DFT results

According to PBEsol, tetragonal As2Cr3O2Sr2 (I4/mmm) (without spin polarization) has a V/N of 15.5 Å3/atom.
According to PBEsol, In3Al2N5 (C2/m) has a V/N of 10.9 Å3/atom.
According to vdW-DF-cx, cubic AgBC4N4 (P-43m) (at a pressure of 6 GPa) has a V/N of 17.1 Å3/atom.
At the PBEsol level, cubic AlCr4W (F-43m) shows a V/N of 12.5 Å3/atom.
According to r2SCAN, hexagonal LuN2Ta (P63/mmc) has a V/N of 11.6 Å3/atom.
According to r2SCAN, triclinic BiLaNa2S4 (P-1) (uniaxially strained by -3% along [001]) has a V/N of 24.2 Å3/atom.
According to r2SCAN, tetragonal O4SbYb (I41/amd) has a V/N of 14.0 Å3/atom.
At the PBEsol level, MgPtF6 (P-31c) shows a V/N of 12.2 Å3/atom.
At the PBEsol level, rhombohedral Co6Nb4Ta3 (R-3m) shows a V/N of 13.8 Å3/atom.
According to r2SCAN, tetragonal ScSeY (P4/nmm) ((001) biaxial strain, ε = +0.8%) has a V/N of 22.2 Å3/atom.
At the SevenNet-0 (machine-learned potential) level, orthorhombic Ge11Si (C222) shows a V/N of 23.4 Å3/atom.
At the r2SCAN level, monoclinic ordered Ta0.5Nb0.5C (Cm) shows a V/N of 11.2 Å3/atom.